Calculations on the (11-20) surface of MnNiSn (space group P63/mmc) (4.3 Å film) with DFT-HSE06 (remark: doubtful: it includes the strain energy of another functional's geometry) yield a surface formation energy of 0.94 J m⁻².

With r2SCAN+rVV10, we obtain for the Mo3 Ni1 Ru2 (11-20) surface (space group P-6m2, No. 187) (d_slab = 4.1 Å) a surface formation energy of 3.01 J m⁻².

Calculations on the Br3 Rb2 Tl1 (100) surface (space group Immm, No. 71) (d_slab = 9.5 Å) with TM (remark: doubtful: it includes the strain energy of another functional's geometry) yield a surface formation energy of 0.22 J m⁻².

Calculations on the ordered In0.8Ga0.2As (100) surface (space group I-4m2, No. 119) (d_slab = 4.2 Å) with DFT (LDA) (remark: doubtful: it includes the strain energy of another functional's geometry) yield a surface formation energy of 0.58 J m⁻².

Calculations on the Ba1 Ge2 Y1 Zn2 (11-20) surface (space group P-3m1, No. 164) (d_slab = 6.4 Å) with DFT-r2SCAN yield a surface formation energy of 0.97 J m⁻².

With DFT-PBEsol, we obtain for the Ga2 Mg1 Ru1 (010) surface (space group P2_1/c, No. 14) (d_slab = 11.1 Å) a surface formation energy of 1.70 J m⁻².

With SevenNet-0 (machine-learned potential), we obtain for the Ag1 Au2 Rh1 Sc4 (11-20) surface (space group R-3m, No. 166) (d_slab = 9.4 Å) a surface formation energy of 0.81 J m⁻².

Calculations on the C1 Cr1 Mo1 N1 (11-20) surface (space group P3m1, No. 156) (d_slab = 4.2 Å) with BEEF-vdW (remark: doubtful: it includes the strain energy of another functional's geometry) yield a surface formation energy of 2.88 J m⁻².

With r2SCAN+rVV10+SOC, we obtain for the Br1 H1 S1 Tl2 (100) surface (space group P2_1/m, No. 11) (d_slab = 18.0 Å) (remark: doubtful: it includes the strain energy of another functional's geometry) a surface formation energy of 0.28 J m⁻².

With DFT-r2SCAN, we obtain for the gallium niobate (010) surface (space group Pnc2, No. 30) (d_slab = 9.3 Å) a surface formation energy of 1.56 J m⁻².

Calculations on the Co3 Ni1 (100) surface (space group Pmmn, No. 59) (d_slab = 11.9 Å) with DFT-PBEsol yield a surface formation energy of 2.55 J m⁻².

Calculations on the (10-10) surface of wurtzite LiBr (space group P63mc) (7.2 Å film) with PET-OMAD-S (machine-learned potential) yield a surface formation energy of 0.18 J m⁻².

With DFT (LDA), we obtain for the Ag4 Zn5 (100) surface (space group I4/mmm, No. 139) (d_slab = 4.1 Å) (remark: doubtful: it includes the strain energy of another functional's geometry) a surface formation energy of 1.68 J m⁻².

With DFT-PBEsol, we obtain for the (100) surface of Hg5S2Se2Te (space group I-4m2) (6.5 Å film) a surface formation energy of 0.23 J m⁻².

Calculations on the Ba3 Mo1 O6 (010) surface (space group C2/m, No. 12) (d_slab = 6.0 Å) with HISS (remark: doubtful: it includes the strain energy of another functional's geometry) yield a surface formation energy of 0.56 J m⁻².

With DFT-HSE06, we obtain for the F4 Mg1 Mn1 (010) surface (space group C2/c, No. 15) (d_slab = 10.8 Å) a surface formation energy of 0.33 J m⁻².